Computed values

* Pt2InTe3 (P-3m1, #164): r2SCAN+rVV10 intensity reflection coefficient at 450 nm 56 %, intensity reflection coefficient at 550 nm 57 %, intensity reflection coefficient at 633 nm 56 %, intensity reflection coefficient at 650 nm 57 %
* Sc8CN3S4 (R-3m, #166): r²SCAN intensity reflection coefficient at 450 nm 27 %, intensity reflection coefficient at 550 nm 22 %, intensity reflection coefficient at 633 nm 17 %, intensity reflection coefficient at 650 nm 17 %
* Li4Au2CdAl (P-4m2, #115): r²SCAN intensity reflection coefficient at 450 nm 72 %, intensity reflection coefficient at 550 nm 85 %, intensity reflection coefficient at 633 nm 88 %, intensity reflection coefficient at 650 nm 88 %
* Ru2MnGa (P4/mmm, #123): r²SCAN intensity reflection coefficient at 450 nm 52 %, intensity reflection coefficient at 550 nm 50 %, intensity reflection coefficient at 633 nm 52 %, intensity reflection coefficient at 650 nm 54 %